DFT results

With r2SCAN meta-GGA, we obtain for Rh migration by the interstitial mechanism in NbN (space group P-6m2) a Q_B(Rh, TS) from Bader charge analysis of -0.55 e, a magnetic moment of Rh at the transition state of 0 μB, a relaxation volume ΔV_rel at the transition state of 23.6 Å^3, a d_min(Rh-N) at the TS of 1.99 Å and a d_min(Rh-Nb) at the TS of 2.21 Å. Calculations on an extra Rh atom in amorphous HfAl2O5 (charge 0, mean over cells) with r2SCAN meta-GGA (remark: a learned potential made the glass) yield a Bader charge of Rh at the transition state of migration of 0.07 e, a total magnetization at the diffusion saddle point of 1 μB, a Rh nearest-neighbor distance at the top of the migration barrier of 2.09 Å and an E_strain of the glass (transition state of migration) of 2.37 eV.